Computed values

r²SCAN+U run on CaMn2O4 (Pbcm) finished: r.m.s. amplitude of vibration of calcium parallel to the a axis at 298 K = 0.065 Å, rms displacement of Ca along the b axis at 298 K = 0.075 Å, rms displacement of Ca along c at 298 K = 0.080 Å, r.m.s. amplitude of vibration of manganese parallel to the a axis at 298 K = 0.080 Å, rms displacement of Mn along the b axis at 298 K = 0.068 Å, rms displacement of Mn along c at 298 K = 0.059 Å